Computed values

Si [Fd-3m], recoiling Si atom, bonded to 4 Si, 144-atom cell at 0 K, kicked along [0.29 0 -1], 44° from pointing at a bonded neighbour, on a line that passes 1.4 Å from the Si atom 4.3 Å ahead, one trajectory after a recoil of 24.8 eV; r2SCAN molecular dynamics; kinetic energy of the primary knock-on atom at 3.47 fs 23.45 eV; kinetic energy of the primary knock-on atom at 5.26 fs 21.90 eV; kinetic energy of the primary knock-on atom at 8.07 fs 19.17 eV; kinetic energy of the primary knock-on atom at 11.07 fs 17.16 eV; kinetic energy of the primary knock-on atom at 16.33 fs 16.13 eV; kinetic energy of the primary knock-on atom at 25.16 fs 12.36 eV
GeSi [F-43m], Si recoil, one 11.9 eV recoil event along [-1 1 0.2] in a 144-atom cell at 0 K, 4-fold coordinated by Ge, launched 43° from the vector to a bonded neighbour, initial line of flight passing 0.5 Å from the Si atom 3.9 Å ahead; r2SCAN molecular dynamics; kinetic energy of the primary knock-on atom at 36.31 fs 4.36 eV; kinetic energy of the primary knock-on atom at 55.95 fs 1.56 eV; kinetic energy of the primary knock-on atom at 83.05 fs 0.50 eV; kinetic energy of the primary knock-on atom at 122.8 fs 0.44 eV; kinetic energy of the primary knock-on atom at 187.38 fs 0.05 eV; kinetic energy of the primary knock-on atom at 276.81 fs 0.05 eV